Simulation summary

Formula, Space group, Case, Method, Remark, Result
BaSrH3NO6, "P-6, No. 174", -, PW91, -, formation energy per atom -1.68 eV atom⁻¹
InGaAsSb(11-20), "P3m1, No. 156", slab thickness = 6.6 Å, PBE, -, E_vac − E_VBM 4.92 eV
Sn2Ge3Si7, "P3m1, No. 156", "Sn-site Sb (next to 4 Si), on 1 of 6 sublattice sites", PBEsol, -, substitution energy 0.47 eV
Y2Sc2AlPN4(010), "Imm2, No. 44", slab thickness = 6.8 Å, SCAN, doubtful: it includes the strain energy of another functional's geometry, surface energy σ 1.20 J m⁻²
SiC(010), "Cm, No. 8", slab thickness = 4.2 Å, PBE, -, average distance from each atom to its closest neighbor 1.682 angstrom; film thickness (nucleus to nucleus) 2.962 angstrom; shortest nearest-neighbor distance 1.412 angstrom
HfSnO4(100), "Cmmm, No. 65", slab thickness = 10.1 Å, HSE06@PBE, -, calculated Eg^dir 2.936 eV
Pb4Zr2HfSnO12, "I4mm, No. 107", -, PBE, -, conduction-band effective mass 0.34 m_e
WMo3Se2Te6, -, "neutral W-on-Te antisite defect (site 5 of 6) in a sheet, 24-atom supercell", r²SCAN, -, density of states within about 0.4 eV of the Fermi energy 0.263 states/eV per atom